At the Boltzmann equation in PET-MAD, on a structure that the potential relaxed and DFT didn't level, Ba3Ge4Te in I4/mcm (temperature: 300) shows a κ_C/(κ_P + κ_C) at 300 K (phonon BTE, ML potential) of 22 %, a MLIP-BTE ratio of four-phonon to total scattering for heat-conducting modes at T = 300 K of 20 % and a cutoff MFP giving half of the total lattice thermal conductivity at 300 K by the BTE with a machine-learned force field of 5.3 nm. At the Boltzmann equation in PET-MAD, on a structure that the potential relaxed and DFT didn't level, NaAgSnO3 in C2/m (temperature: 300) shows a κ_C/(κ_P + κ_C) at 300 K (phonon BTE, ML potential) of 16 %, a MLIP-BTE ratio of four-phonon to total scattering for heat-conducting modes at T = 300 K of 14 % and a cutoff MFP giving half of the total lattice thermal conductivity at 300 K by the BTE with a machine-learned force field of 6.9 nm. According to Boltzmann equation in PET-MAD, on a structure that the potential relaxed and DFT didn't, Br2Hg2PbS2 in I212121 (temperature: 300) has a κ_C/(κ_P + κ_C) at 300 K (phonon BTE, ML potential) of 33 %, a MLIP-BTE ratio of four-phonon to total scattering for heat-conducting modes at T = 300 K of 18 % and a cutoff MFP giving half of the total lattice thermal conductivity at 300 K by the BTE with a machine-learned force field of 8.3 nm. At the Boltzmann equation in PET-MAD, on a structure that the potential relaxed and DFT didn't level, SrTeO3 (strontium tellurite) in Pnma (temperature: 300) shows a κ_C/(κ_P + κ_C) at 300 K (phonon BTE, ML potential) of 8 %, a MLIP-BTE ratio of four-phonon to total scattering for heat-conducting modes at T = 300 K of 7 % and a cutoff MFP giving half of the total lattice thermal conductivity at 300 K by the BTE with a machine-learned force field of 15.5 nm. According to Boltzmann equation in PET-MAD, on a structure that the potential relaxed and DFT didn't, NaHg2O2Br in P6222 (temperature: 300) has a κ_C/(κ_P + κ_C) at 300 K (phonon BTE, ML potential) of 28 %, a MLIP-BTE ratio of four-phonon to total scattering for heat-conducting modes at T = 300 K of 25 % and a cutoff MFP giving half of the total lattice thermal conductivity at 300 K by the BTE with a machine-learned force field of 5.1 nm. According to Boltzmann equation in PET-MAD, on a structure that the potential relaxed and DFT didn't, scheelite-type LuVO4 in I41/a (temperature: 300) has a κ_C/(κ_P + κ_C) at 300 K (phonon BTE, ML potential) of 7 %, a MLIP-BTE ratio of four-phonon to total scattering for heat-conducting modes at T = 300 K of 4 % and a cutoff MFP giving half of the total lattice thermal conductivity at 300 K by the BTE with a machine-learned force field of 27.6 nm. According to Boltzmann equation in PET-MAD, on a structure that the potential relaxed and DFT didn't, strontium cadmium selenide (Sr4Cd3Se7) in R3 (temperature: 300) has a κ_C/(κ_P + κ_C) at 300 K (phonon BTE, ML potential) of 52 %, a MLIP-BTE ratio of four-phonon to total scattering for heat-conducting modes at T = 300 K of 10 % and a cutoff MFP giving half of the total lattice thermal conductivity at 300 K by the BTE with a machine-learned force field of 8.0 nm. At the Boltzmann equation in PET-MAD, on a structure that the potential relaxed and DFT didn't level, sodium copper silicide (Na3CuSi4) in Pmmn (temperature: 300) shows a κ_C/(κ_P + κ_C) at 300 K (phonon BTE, ML potential) of 17 %, a MLIP-BTE ratio of four-phonon to total scattering for heat-conducting modes at T = 300 K of 13 % and a cutoff MFP giving half of the total lattice thermal conductivity at 300 K by the BTE with a machine-learned force field of 6.5 nm.